At the r2SCAN+rVV10 level, a surface O atom (bonded to H and 3 Al; donating an H bond to Cl; 0.1 Å above the adsorbate-free surface's top heavy atom) beside reacted HCl (split into Cl (on Al) and H (on O)) on clean α-Al2O3(1-102) slab (adsorbed at an areal density of 0.82/nm²) (remark: other products may be lower) shows a bonded O–H distance of 0.99 Å, a smallest bond length d(O–Al) of 1.85 Å, a length of the longest oxygen–aluminum bond of 2.17 Å and a H···Cl distance as donor D in D–H···Cl of 2.05 Å.
According to r2SCAN+rVV10, a surface O atom (bonded to H and Hf, and to Si of the adsorbate; donating an H bond to O; 0.1 Å below the adsorbate-free surface's top heavy atom) beside intact adsorbed SiBr4 on hydroxylated monoclinic HfO2(-111) surface (2.3 terminal OH/nm², 2.3 bridging OH/nm²) (adsorbed at an areal density of 0.76/nm²) (remark: partly dissociated, with a bond stretched by over 18%; at best metastable, as a reacted form is lower) has a bonded O–H distance of 0.97 Å, a bonded O–Hf distance of 2.36 Å, an interatomic distance of the O-Si bond (substrate to adsorbate) of 1.71 Å and a H···O distance as donor D in D–H···O of 2.04 Å.
At the r2SCAN+rVV10 level, a surface O atom (bonded to H and Si, and to Ga of the adsorbate; donating an H bond to O; 0.1 Å below the adsorbate-free surface's top heavy atom) beside the adsorbed product of the step O-GaCl2* + Sb(SiMe3)3 → O-GaCl(Sb(SiMe3)2)* + SiMe3Cl (earlier: GaCl3 monomer binds at O-H and loses Cl as HCl) on α-cristobalite SiO2(101) with 4.9 single silanols per nm² (coverage 0.61 per nm²) (remark: the product may have lower forms) shows a bonded O–H distance of 0.98 Å, a bonded O–Si distance of 1.68 Å, an interatomic distance of the O-Ga bond (substrate to adsorbate) of 2.13 Å and a H···O distance as donor D in D–H···O of 2.13 Å.
At the r2SCAN+rVV10 level, a surface O atom (bonded to 2 H; donating an H bond to Cl, donating an H bond to O; 0.4 Å below the adsorbate-free surface's top heavy atom) beside reacted HCl (split into Cl (on Ge) and H2O (with OH from the slab, with no bond to the surface)) on Ge(100)-(2×1), with one OH and one H on each dimer, and every OH on the same side of the row (coverage 0.78 per nm²) (remark: other products may be lower) shows a bonded O–H distance of 0.97 Å, a H···O distance as donor D in D–H···O of 1.88 Å and a H···Cl distance as donor D in D–H···Cl of 2.45 Å.